{"formula": "As2Se2S", "sg": "Cm, No. 8", "xc": "vdW-DF-cx", "ΔHf [eV per atom]": -0.1}
{"formula": "MgLaCaH7", "sg": "I4mm, No. 107", "xc": "r2SCAN", "ΔHf [eV per atom]": -0.5}
{"formula": "Mn2CuH4", "sg": "Fd-3m", "xc": "r2SCAN", "total magnetic moment per atom [μ_B/atom]": 0.8}
{"formula": "Ag3KO2", "sg": "Cmme, No. 67", "xc": "r2SCAN", "volume [A^3/atom]": 22}